{"compound": "SnCs2IBr3", "space_group": "No. 107", "method": "r2SCAN+rVV10 shifted to the HSE06 gap", "long-wavelength index of refraction": 2.14, "ion-clamped dielectric constant": 4.58, "refractive index n (λ = 589 nm)": 2.16, "double refraction at long wavelengths": 0.240, "Δn(589 nm)": 0.131, "direct absorption onset at α = 1 μm⁻¹ [eV]": 1.53}
{"compound": "AlZn2Sr", "space_group": "No. 63", "method": "r2SCAN meta-GGA", "Sr-4d N(E_F) per eV per Sr atom": 0.54, "Zn-3d N(E_F) per eV per Zn atom": 0.010, "Al-3p N(E_F) per eV per Al atom": 0.46}